## [Pb(H2O)6]²⁺ + C3H4N2 = [Pb(C3H4N2)(H2O)4]²⁺ + 2 H2O (aqueous), ligand, in any protonation state: pyrazole
PBE0-D3(BJ)/SMD//B3LYP-D4 with no outer waters results
remark: the same calculation in ωB97M-V/SMD missed its lab check; the method's mean absolute error on like measurements is 8.8 log units
log10 K_assoc at T = 25 °C: 0.8

## gas-phase ion-pair formation e⁻ + MoCl2(OMe) → MoCl2⁻ + OCH3⁺ (rearranged) + e⁻
B2GP-PLYP-D3(BJ)//ωB97X-D3(BJ) results
remark: not checked against measurements
0 K thermochemical threshold energy: 8.78 eV

## substitutional defect Cu_Mo in an unsupported 2H-MoTe2 sheet one monolayer thick
r2SCAN+rVV10 results
remark: a lower bound, as the guest's own compounds aren't counted; not checked against measurements
formation energy in charge state 0, Mo-rich conditions, with Cu in equilibrium with fcc Cu: 3.31 eV
formation energy in charge state 0, Te-rich conditions, with Cu in equilibrium with fcc Cu: 2.65 eV

## Si3N4 (amorphous, 4.3 NH2 + 4.3 NH per nm²), Ru atom (bonded to 4 O, and to N of the surface) of intact adsorbed RuO4, adsorption density 0.86 nm⁻²
r2SCAN on r2SCAN+rVV10 geometries results
remark: one small patch, and a learned potential made the glass; the surface is metastable, as it has a lower form; a bond of the surface opens; less sure, as electrons probably drifted into a level that the hole pulls down
Bader charge of Ru with the core hole (hole charge included): 1.40 e
m_spin at the Ru site (core hole present): 0.00 μ_B
Bader electrons gained by the adsorbate upon core-hole creation (overestimates the charge transfer): 0.74

## lone Cl ad-atom on Ni(111)
RPBE results
nearest-neighbour distance to Ni at the preferred adsorption site: 2.32 angstrom
height h at the preferred adsorption site, above the top atom of the clean surface: 1.83 angstrom
Bader charge in the ground-state adsorption site: -0.49 e
abs(ms) of the adatom from Hirshfeld partitioning, lowest-energy adsorption site: 0.07 μ_B
energy cost of moving from the fcc to the hcp hollow: 0.052 eV

## N2(ads) on W(110)
optB88-vdW//rev-vdW-DF2 results
remark: the same calculation in rev-vdW-DF2 missed its lab check
Ead (negative = bound): -1.55 eV
formation energy with NH3(g) and H2(g) as reference states: 0.00 eV

## NbAs (I4_1md, tetragonal), free-standing (100) slab, 0.69 nm thick,, 4 atomic layers thick, top surface covered by an ordered hydrogen overlayer at 2.4 atoms nm⁻², T = 300 K, current ∥ [001]
r²SCAN results
remark: not checked against measurements; a slightly lower magnetic state may exist
ballistic conductance divided by width (Gb/W): 1.97 G₀/nm
ballistic conductance per unit cross-sectional area: 0.220 ×10¹⁵ S/m²
ballistic conductance per unit area normalised by its bulk value: 10.6
(σ/τ)/(σ/τ)_bulk at equal constant τ: 10.1

## α-quartz SiO2 (P3221), vacancy of Si next to interstitial H, charge +1, spin 1, about C1 symmetry, nucleus: O with 1 O at 1.21 Å, part of the defect, 1.21 Å from the atom with the most spin
PBEsol on HSE06 geometries results
isotropic ¹⁷O HFCC: -10.8 MHz
anisotropic ¹⁷O hyperfine coupling constant b (A∥ = a + 2b): 42.7 MHz
oxygen-17 quadrupole coupling constant (QCC): -8.50 MHz
net spin within the atom's Voronoi cell: 0.954 electrons

## a-InZnO (In:Zn = 1:1), O atom (neighbours Zn at 2.01 Å (which has 4 O), In at 2.12 Å (5 O), In at 2.24 Å (5 O)), defect-free quenched configuration #1, spectral broadening 1 eV, measured ZnO peak used as the energy calibration standard
r2SCAN with half a core hole results
remark: such values missed their lab check; a learned potential made the glass
onset energy of the oxygen K-edge NEXAFS spectrum at the 0.25 Mb level: 530.83 eV
E_centroid (O K-edge XAS, 528–548 eV): 538.21 eV
photon energy of the 1st of 2 absorption maxima at the oxygen K edge: 532.9 eV
position of the 2nd of 2 oxygen K-edge absorption peaks: 538.1 eV

## gaseous nBu, name: butyl radical
r2SCAN-D4//ωB97X-D3(BJ) results
remark: this method's mean absolute error is over its lab check's limit; the ion is at best metastable
EA (adiabatic): -0.19 eV

## molecule of O2 occupying an interstice in an amorphous oxide of In and Zn in the atomic ratio 2:1, charge 0, as a triplet O2 molecule, with O bonded to Zn at 2.18 Å, In at 2.62 Å, and O bonded to In at 2.59 Å
r²SCAN results
remark: a learned potential made the glass
O–O bond distance: 1.222 angstrom
highest harmonic vibrational frequency of the defect atoms (host fixed): 1430 1/cm
mean q_Bader of that O: -0.11 e

## amorphous InGaZnO4 with 6.9 OH groups/nm², surface Ga atom (bonded to 3 O, and to C of the adsorbate; 2.2 Å below the adsorbate-free surface's top heavy atom) beside intact adsorbed CO, adsorption density 0.86 nm⁻²
HSE06 ΔSCF on r2SCAN+rVV10 geometries results
remark: its lab check passed, but had no case like this; one small patch, and a learned potential made the glass; the surface is metastable, as it has a lower form; at best metastable, as a reacted form is lower; a bond of the surface opens
ΔBE(Ga 2p3/2) vs. the substrate peak: 0.30 eV

## gaseous GeH(OH)2, name: hydridodihydroxogermanium
binary-encounter-Bethe (BEB) theory on Hartree-Fock orbitals with an ωB97M-V threshold results
remark: not checked against measurements
total cross section for ionization by electron impact at 10 eV: 0.152 Å²
total cross section for ionization by electron impact at 12 eV: 0.365 Å²
total cross section for ionization by electron impact at 15 eV: 0.830 Å²
total cross section for ionization by electron impact at 20 eV: 2.18 Å²
total cross section for ionization by electron impact at 30 eV: 4.38 Å²
total cross section for ionization by electron impact at 50 eV: 6.29 Å²

## the gas-phase reaction TiCl3(NEtMe) → TiCl3(NHMe) + C2H4
r2SCAN-D4//PBE0-D3(BJ) results
remark: not checked against measurements
single-step enthalpy barrier at 298 K: 275.8 kJ mol⁻¹

## HfO2/SiO2 on Si(001) (model 2), O atom (bonded to 1 Si at 1.64 Å and 2 Hf at 2.23 to 2.28 Å; 0.7 Å into the amorphous HfO2 from the SiO2/HfO2 interface nearest the channel's lower face) in a stack
PBEsol ΔSCF on HSE06 geometries results
remark: atoms' shifts narrowly missed their lab check; one small model of the interface; includes this model's interface dipole
O 1s core-level shift relative to the mean binding energy inside the amorphous SiO2 on the channel's top face: -1.27 eV
initial-state O 1s CLS vs. the mean line inside a-SiO2 on the upper channel face: -0.62 eV
final-state shift ΔE_final(O 1s) from the mean line inside the a-SiO2 on the upper channel surface: -0.65 eV

## aqueous-phase ligand substitution [Mn(H2O)6]²⁺ + C2H6O7P2²⁻ → [Mn(C2H6O7P2)(H2O)4] + 2 H2O, ligand, in any protonation state: 1-hydroxyethane-1,1-diphosphonate
ωB97M-V/SMD//B3LYP-D4 with 12 explicit outer waters results
remark: this method missed its lab check; the method's mean absolute error on like measurements is 1.8 log units
log10 K_assoc at T = 25 °C: 5.7
ΔrG° at 25 °C: -32.3 kJ mol⁻¹

## Cu substituting for Si at the (112)[1-10] symmetric tilt grain boundary in C11b MoSi2, 2.44 solute atoms per nm²
r²SCAN results
smallest distance between an copper atom and any silicon atom: 2.17 angstrom
smallest distance between an copper atom and any molybdenum atom: 2.53 angstrom
QTAIM (Bader) atomic charge of the Cu solute: -0.41 e
additional expansion perpendicular to the boundary plane vs. the clean boundary: -0.03 angstrom

## Y-doped monoclinic Hf0.5Zr0.5O2 (P21/c) with Y on 12.5% of cation sites and charge-compensating vacancies on 3.12% of O sites, lattice-matched to the polar phase's (001) plane under 0% biaxial strain, own minimum-energy orientation, cation disorder from a single Hf14Zr14Y4O62 SQS
r2SCAN+rVV10 results
remark: not checked against measurements
calculated bandgap energy (counting any defect levels): 4.08 eV

## amorphous Ga-Zn oxide (Ga:Zn = 1:1), Ga atom (neighbours O at 1.85, 1.87 and 1.90 Å; nearest metal Zn at 2.98 Å; 1.88 Å from the defect) with the most spin in its sphere at an O vacancy (charge +1; the missing O was bonded to 3 Ga; nearest metals Ga at 1.9 Å, Ga at 2.3 Å, Zn at 2.8 Å, Ga at 3.0 Å and Zn at 3.4 Å)
HSE06 on r2SCAN geometries results
remark: not checked against measurements; a learned potential made the glass; this method's Ga and In couplings were 30 to 70% too small in two measured radicals; the isotropic part lacks core polarization; this form is never the stable one in HSE06
⁶⁹Ga isotropic HFC constant: 2891 MHz
principal ⁶⁹Ga hyperfine coupling constant of smallest magnitude: 2814 MHz
principal ⁶⁹Ga hyperfine coupling constant of intermediate magnitude: 2815 MHz
principal value of A(⁶⁹Ga) with the largest magnitude: 3044 MHz

## α-Al2O3, N_i, charge 0, spin 1/2, about C1 symmetry, nucleus: O with 4 Al at 1.83 to 2.08 Å, 2.35 Å from the atom with the most spin
HSE06 results
remark: the sign means little, as η is near 1
oxygen-17 quadrupole coupling constant (QCC): -2.19 MHz
asymmetry parameter η: 0.95

## clean (2×2) adatom-reconstructed Si(111) surface, with rest atoms, after uptake of 7.8 H atoms/nm², 1.53 nm² slab cell
rev-vdW-DF2//r2SCAN+rVV10 results
remark: a rebuilt layer, which a real surface needn't reach; r2SCAN+rVV10 missed its lab check on level shifts
shift of the vacuum level from the unmodified surface, relative to the potential deep in the slab: -0.22 eV

## V_O + 2 F near the a-Al2O3/a-In3GaZn2O8 interface, 0.4 Å into the a-Al2O3 from interface 2
HSE06 results
remark: one site in one model
net spin magnetic moment in charge state 0: 0.00 μ_B

## zinc-blende AlAs, La_Al
HSE06 results
r_min(La–As), charge state q = +1: 2.82 angstrom
La displacement from the ideal lattice site, charge state +1: 0.87 angstrom
r_min(La–As), charge state q = 0: 2.77 angstrom
La displacement from the ideal lattice site, charge state 0: 0.93 angstrom

## a free-standing (001) film of 6 cation layers cut from brookite (Pbca) TiO2, indexed on a 9.2 × 5.4 × 5.1 Å cell, with 1 H2O taken up on each face per 50 Å² cell
LDA on r2SCAN+rVV10 geometries results
remark: not checked against measurements; these methods wrongly put other TiO2 phases below rutile
energy with respect to bulk rutile (P42/mnm) and gas-phase H2O at 0 K: 166.2 meV per cation
bulk energy of the corresponding polymorph with respect to rutile (P42/mnm): -31.7 meV per cation